DFT results

At the r2SCAN+rVV10 level, a surface Ge atom (bonded to 3 Ge, and to C of the adsorbate; 0.4 Å below the adsorbate-free surface's top heavy atom; one of 2 alike) beside the adsorbed product of the step InMe2* → InMe* + Me* (earlier: InMe3 dissociates at its bond to Me) on unpassivated germanium (100) in the p(2×2) tilted-dimer structure (adsorbed at a surface density of 0.78 × 10¹⁴ per cm²) (remark: the product may have lower forms) shows a Ge-Ge bond length (min) of 2.44 Å, a largest bond length d(Ge–Ge) of 2.52 Å and a distance from surface Ge to the bonded C atom of the adsorbate of 1.97 Å.